PBEsol (partly with r2SCAN force constants) + T-matrix and Boltzmann transport predicts that a nickel atom occupying a silicon lattice site (Ni_Si) in 3C-silicon carbide (q = -1, S = 3/2, without phonon–carrier scattering, n_def = 1×10²⁰ cm⁻³) (remark: the same calculation in r2SCAN missed its lab check on dopants that give free carriers; the defect's scattering is probably a little low; leaves out scattering by the defect's spin or reorientation; may not be converged in the phonon mesh; from a small supercell, whose images affect the defect strongly) has a phonon thermal conductivity degradation (T = 300 K) of 52 % and an increase in thermal resistivity at room temperature of 2.2 m K/kW.